At the LAK ΔSCF on r²SCAN geometries level, an O atom (of a hydroxyl; neighbours Ga at 2.08 Å (which has 6 O), Zn at 2.08 Å (3 O), Ga at 2.18 Å (5 O); H at 0.997 Å; 1.0 Å from the defect) at interstitial H (charge -1; as a hydroxyl; nearest metals Zn at 2.2 Å, Ga at 2.6 Å, Ga at 2.7 Å, Ga at 2.8 Å and Ga at 2.9 Å) in a-Ga-Zn-O (cation ratio Ga:Zn = 5:1) (remark: a learned potential made the glass; metals trap two of the electrons; includes a lasting rearrangement of the glass; without the cell's charged background, about 0.2 eV higher per unit of positive charge) shows an O 1s binding energy relative to the average for oxygen in the defect-free film of 0.42 eV. According to PBEsol, Li solute atom at the [001] symmetric tilt Σ5 (310) grain boundary in face-centred cubic Cu (one solute per 0.81 nm² of boundary area) (remark: only its sign in r2SCAN was checked against measurements) has a Rice-Wang change in cleavage work per impurity atom (negative when embrittling), impurity at its minimum-energy site on either cleaved surface of -0.65 eV. According to LAK on r²SCAN geometries, an O atom (bonded to 4 Zn; 3.49 Å from the defect) at interstitial H (charge -1; as a hydroxyl; nearest metals Zn at 2.5 Å, Zn at 2.6 Å, Zn at 2.7 Å, Zn at 2.7 Å and In at 2.9 Å) in a-In-Zn-O (cation ratio In:Zn = 1:3) (remark: such values missed their lab check; a learned potential made the glass; it may ionize in a larger cell; metals trap two of the electrons, and in HSE06 such forms are almost never as stable as charge +1; includes a lasting rearrangement of the glass) has a NQCC C_Q for ¹⁷O of 1.68 MHz. According to r²SCAN on HSE06 geometries, vanadium (V, which isn't a vacancy) on Ga's site in zinc-blende GaAs (space group F-43m) (charge -1, spin 3/2, about C3v symmetry, nucleus: Ga with 4 As at 2.42 to 2.46 Å, 3.93 Å from the atom with the most spin, mean of 3 alike) has a Voronoi spin population of the atom of 0.008 electrons. At the r²SCAN+rVV10 level, the band of the bend of GeH bonded to three Si (2 modes per cell) at the reacting site after the step O-H* + SiMe3(NMe2) → O-SiMe3* + HNMe2 on Si0.5Ge0.5(100) with every dimer's Si capped by OH and its Ge by H, the OH groups on alternate sides of the row (1.2 nm² per periodic cell) (remark: not checked against measurements; one random arrangement of the alloy; the product may have lower forms) shows an IR intensity per cell from the dynamic dipole normal to the surface of 1.1 km/mol. According to rev-vdW-DF2, the band of the C-H stretch of CH3 bonded to C (one mode per cell) at the reacting site before the step (O)2Hf(NEtMe)2* + H2O → (O)2Hf(NEtMe)(OH)* + HNEtMe (earlier: Hf(NEtMe)4 binds at O-H and loses NEtMe as HNEtMe, then the grafted group loses NEtMe as HNEtMe to another O-H) on amorphous SiO2 with 4.1 OH per nm² (1.5 nm² cell) (remark: one small patch, and a learned potential made the glass) has a mean bond distance of the stretching bonds of 1.103 angstrom. According to HSE06 (relaxed in HSE06), interstitial H in amorphous In-Sn-Zn-O with an In:Sn:Zn atomic ratio of 4:1:1 (site-averaged) (remark: a learned potential made the glass; probably too shallow; leaves out levels buried in the valence band, so may be too shallow) has an occupied KS level of H measured from the conduction-band minimum, q = -1 of -1.50 eV. According to r²SCAN, rutile GeO2 (P42/mnm) with Cl at 1.04% of the O positions and a dopant density of 7.5 × 10²⁰ /cm³ (periodically doped with neutral impurities, r2SCAN cell parameters from before doping, excluding SOC) (remark: not checked against measurements) has a penetration of the Fermi level into the conduction band of 0.878 eV. At the r²SCAN on r²SCAN+rVV10 geometries level, a Br atom (bonded to Br; accepting an H bond from O) of intact adsorbed Br2 on HfO2(-111) (monoclinic, hydroxylated, 2.3 terminal OH nm⁻² + 2.3 bridging OH nm⁻²) (at a coverage of 0.76/nm²) shows a ground-state partial charge on Br from Bader analysis of -0.19 e, a q_Bader(Br) with the core hole (hole charge included) of 0.29 e and a screening electrons gained by the adsorbate with the core hole (Bader count, which overstates charge transfer) of 0.36. According to HSE06+D3(BJ)//r²SCAN+rVV10, a single In adatom on Si(111), with one CH3 on each top Si atom (unreacted with the surface) (remark: the same calculation in r2SCAN+rVV10 missed its lab check) has a binding energy relative to the free atom (positive = bound) of 0.39 eV. At the r²SCAN+rVV10 level, polar orthorhombic (Pca2_1) HfO2, Y on 12.5% of cation sites, Ti on 6.25% of cation sites, compensating O vacancies on 3.12% of O sites (stress-free, Hf26Y4Ti2O62 SQS supercell, one configuration) (remark: the polar phase is strongly distorted) shows a mean polar displacement of the anions from their fluorite sites of 0.212 angstrom. According to DD-r²SCAN, a W_Cd center in zincblende CdTe (space group F-43m) (lowest-energy structure taken separately for each charge) (remark: not checked against measurements) has a minimum principal component of the elastic dipole tensor for q = 0 (positive = expansive) of -4.2 eV, a second-largest principal component of the elastic dipole tensor for charge state 0 (positive if the defect expands the lattice) of -0.4 eV and a highest principal component of the elastic dipole tensor, P_max (charge state 0, positive for expansion of the host) of -0.4 eV. At the r²SCAN level, a S_i center in RhSi (space group Pnma) (ground-state configuration, 1 Si and 3 Rh around S, matrix Si forced out of lattice positions) (remark: rough, from a coarse k-mesh) shows a relaxation volume ΔV_rel of 21.4 Å³. At the PW6B95-D3(BJ)//ωB97X-D3(BJ) level, the gas-phase ligand-exchange reaction TaHI4 + SiH4 → TaH2I3 + SiH3I (remark: not checked against measurements) shows a ΔrH(298 K) of 65.2 kJ mol⁻¹. According to HSE06, Sc on Al's site next to a vacancy of Al in wurtzite AlN (space group P63mc) (charge -2, spin 1/2, about C1 symmetry, nucleus: Sc with 5 N at 1.93 to 2.72 Å, part of the defect, 4.36 Å from the atom with the most spin) (remark: transition-metal guests' couplings missed their lab check) has an isotropic ⁴⁵Sc hyperfine coupling constant A_iso of -0.42 MHz and a ⁴⁵Sc dipolar hyperfine coupling constant T (A∥ = a_iso + 2T) of -0.25 MHz. At the rev-vdW-DF2 level, chd adsorbed on Rh(111) precovered with 11.9 H per nm² (1.01 nm² cell, chd: 1,3-cyclohexadiene) shows a total net Bader charge summed over the adsorbate atoms of -0.05 e, an adsorbate-induced work function change of -0.98 eV and a wavenumber of the stiffest harmonic adsorbate mode of 3026 cm-1. At the harmonic transition-state theory on RPBE//rev-vdW-DF2 level, the reaction Co(iPr-dad)2* → Co(CH3CH(CH3)NCHCNCH(CH3)CH3)(iPr-dad)* + H* on Co/Si-terminated CoSi(100) precovered with 5.1 Cl per nm² (1.56 nm² cell, iPr-dad: 1,4-diisopropyl-1,4-diazabutadiene) (remark: the barrier may be far too high, as the path may not begin at the reactant's lowest pose; any barrier to entering the layer is left out; may be too fast, as any rise to the separated fragments isn't counted) shows a log10(sr) at 300 °C, with sr the reactive sticking coefficient without blocking by the layer of -28.4. According to ωB97M-V/SMD//B3LYP-D4, the aqueous cleavage of the Ta-O bond of TaO(OH)2-OTaO(OH)2 (a cluster model of Ta2O5) by two HF (3 further explicit waters, etchant at 1 mol/L, its parts already together, a path on which the metal first binds the new group) (remark: this method missed its lab check; includes the metal's uptake of water; the metal may hold too few waters; forms with a further bridge, which can be much lower, were left out) has a third-intermediate free energy relative to infinitely separated reactants (non-water ligand added to the metal, bond still intact, T = 25 °C) of -155.0 kJ mol⁻¹. At the rev-vdW-DF2 level, Al-terminated NiAl(100) with N at the transition state for inward diffusion (N overlayer of areal density 4.5 nm⁻² (3 atoms per cell), most weakly held atom between its optimal sites on the surface and no more than 2.15 Å beneath it, remainder left adsorbed) shows a greatest distance moved by a host atom under the combined influence of the cell's N atoms of 0.87 angstrom and a host deformation energy E_def (per cell, all N atoms combined) of 1.29 eV. At the PBEsol ΔSCF on r²SCAN+rVV10 geometries level, a C atom (in C14H17Ru; bonded to 2 C, and to 3 Ta of the surface) of reacted Ru(EtCp)2 (split into C14H17Ru (on Ta) and H (on Ta)) on bare (110)-oriented tantalum surface (at a coverage of 0.81/nm²) (remark: not checked against measurements; other products may be lower) shows a core-level C 1s binding-energy shift (relative to C bonded to H, 2 C and Ru in gaseous Ru(EtCp)2, the higher in binding energy of 2 such, after adding the adsorbate-free surface's work function) of -0.95 eV. At the r²SCAN level, an O atom (bonded to 3 In and 1 Ga; 3.96 Å from the defect) at interstitial H (charge -1; as a hydroxyl; nearest metals In at 2.7 Å, Zn at 2.7 Å, Zn at 2.7 Å, Ga at 2.9 Å and Zn at 3.0 Å) in amorphous In-Ga-Zn oxide (In:Ga:Zn = 2:1:2) (remark: such values missed their lab check; a learned potential made the glass; metals trap two of the electrons, and in HSE06 such forms are almost never as stable as charge +1; includes a lasting rearrangement of the glass) shows a NQCC C_Q for ¹⁷O of 3.15 MHz and a quadrupole asymmetry parameter η of 0.62. At the PBEsol level, migration of the tin interstitial in zincblende GaP (space group F-43m) (path: the lowest for long-range travel, charge +2) (remark: not checked against measurements) shows a migration barrier Em of 1.14 eV. At the RPBE on rescaled PBEsol geometries level, a free-standing 0.68 nm thick (111) film of Pt (space group Fm-3m) (3 atomic layers, with 7.5 O atoms/nm² adsorbed in an ordered layer on the top face, 300 K, current along [1-21]) (remark: not checked against measurements) shows a ballistic conductance per unit width at E − EF = -0.2 eV of 10.4 G₀/nm, a ballistic conductance per unit width at E − EF = -0.1 eV of 8.60 G₀/nm, a ballistic conductance per unit width at E − EF = +0.1 eV of 9.54 G₀/nm and a ballistic conductance per unit width at E − EF = +0.2 eV of 9.08 G₀/nm. According to ωB97M-V//r²SCAN+rVV10, the reaction Hf(hfac)3* + F* + Hhfac(g) → Hf(hfac)4* + HF(g) at a top Hf atom (originally bonded to 6 F; already out on the surface, 6.3 Å from its lattice site) on fluorinated m-HfO2(-111) with 18.3 F/nm² (on a reconstructed surface, cell area 1.31 nm²) (remark: not checked against measurements; crowded by its periodic images; the surface has many rebuilt forms, and lower ones may exist; the surface is metastable, as it has a lower form) has a ΔE_uptake of the ligand of 0.18 eV.